## InN (P63mc, No. 186), wurtzite-type, sheared along [-12-10] on (10-10) with the remaining stresses relaxed to zero
r²SCAN results
ε⊥ (normal to the slip plane) at shear strain γ = 21%: 2.3 %
ε⊥ (normal to the slip plane) at shear strain γ = 24.5%: 2.8 %
ε⊥ (normal to the slip plane) at shear strain γ = 26.2%: 3.0 %
ε⊥ (normal to the slip plane) at shear strain γ = 28%: 3.2 %

## monoclinic ZrO2, point defect Cl_O, O site surrounded by 3 Zr atoms averaging 2.09 Å away, m_tot(q = +3) = 0 μB, m_tot(q = +2) = 1 μB, q = +2 not in its ground-state configuration
r²SCAN results
remark: it has rearranged away from the named sites; the same atoms are lower as another defect; one charge is never the lowest (negative U); one vibration describes it poorly; one charge would lose its carrier to a band; from an extrapolated curve; such values missed their lab check
dimensionless Huang–Rhys coupling constant S for the defect relaxing in charge state +3 from its charge +2 geometry: 50

## (101) surface of α-cristobalite SiO2 with a single-silanol density of 4.9 nm⁻², O atom (in CHNiO2; bonded to C and Ni; one of 2 alike) of the adsorbed product of the step O-Ni(C5H5)* + HCOOH → O-Ni(O2CH)* + CpH (earlier: NiCp2 binds at O-H and loses Cp as CpH), surface concentration Γ = 0.61 nm⁻²
r2SCAN+rVV10 results
remark: the product may have lower forms
bonded O–C distance: 1.25 Å
bonded O–Ni distance: 2.02 Å
Δz above the uppermost heavy atom of the adsorbate-free surface: 2.4 Å

## isolated Co adatom on strained Au(111) (in-plane εxx = εyy = −1.5%)
r2SCAN+rVV10 results
remark: not checked against measurements
Ed (hopping, easiest direction): 0.092 eV